Calculated properties

Q: What does DFT (r2SCAN) give for rhombohedral CaNiSi2 (R3m, No. 160)?
A: The room-temperature resistivity is 20 μΩ-cm.

Task: estimate the DFT (PBEsol) result for hexagonal Ti6CuTe2 (P-62m, No. 189) (remark: doubtful).
Answer: room-temperature resistivity 57 μΩ-cm

Q: What does DFT (PBEsol) give for tetragonal BaLu2As2 (I4/mmm, No. 139) (in the BaSc2As2 lattice)?
A: The room-temperature resistivity is 60 μΩ-cm.

Task: estimate the DFT (PBEsol) result for orthorhombic TiWAl (Cmcm, No. 63).
Answer: room-temperature resistivity 34 μΩ-cm

Task: estimate the DFT (PBEsol) result for cubic CoSnSi (F-43m, No. 216) (remark: doubtful: two programs disagree under PBEsol).
Answer: room-temperature resistivity 18 μΩ-cm

Q: What does DFT (PBEsol) give for monoclinic Cu3Al5 (P2/m, No. 10)?
A: The room-temperature resistivity is 7 μΩ-cm.

Task: estimate the DFT (r2SCAN) result for Ta4C2PS (P-6m2) (on the lattice of V4C2PS).
Answer: room-temperature resistivity 18 μΩ-cm

Task: estimate the DFT (r2SCAN) result for orthorhombic Sc3GaO (Pmmm, No. 47) (remark: doubtful).
Answer: room-temperature resistivity 32 μΩ-cm

Q: What does DFT (PBEsol) give for LaRhAl4Si2 (P4/mmm)?
A: The room-temperature resistivity is 34 μΩ-cm.

Q: What does DFT (PBEsol) give for BaPdP (P63/mmc) (remark: doubtful)?
A: The room-temperature resistivity is 36 μΩ-cm.

Task: estimate the DFT (r2SCAN) result for CaScPt2Ga2 (P-3m1) (on the lattice of SrScPt2Ga2).
Answer: room-temperature resistivity 27 μΩ-cm

Q: What does DFT (PBEsol) give for tetragonal Nb2VZn (P4/mmm, No. 123)?
A: The room-temperature resistivity is 37 μΩ-cm.

Q: What does DFT (PBEsol) give for tetragonal IrRuO4 (P-42_1m, No. 113) (superlattice, 2/2 stacking)?
A: The room-temperature resistivity is 14 μΩ-cm.

Task: estimate the DFT (PBEsol) result for NbAuAl (I4mm).
Answer: room-temperature resistivity 45 μΩ-cm

Q: What does DFT (PBEsol) give for MgTiPdIn (P4mm) (on the lattice of MgTiCuIn)?
A: The room-temperature resistivity is 44 μΩ-cm.

Task: estimate the DFT (PBEsol) result for cubic Ba2P (Fm-3m, No. 225) (remark: doubtful: two programs disagree under PBEsol).
Answer: room-temperature resistivity 72 μΩ-cm